Computed values

Crystal; Method; Remark; Log10 of an upper bound on the high-pressure rate constant in s⁻¹ (200 °C); Log10 of an upper bound on the high-pressure rate constant in s⁻¹ (300 °C); Log10 of an upper bound on the high-pressure rate constant in s⁻¹ (400 °C)
the gas-phase reaction Ta(SiH3)F4 → Ta(SiH3)F3 + F; a collision-limit estimate on ωB97M(2)//PBE0-D3(BJ); not checked against measurements; -46.2; -35.1; -27.2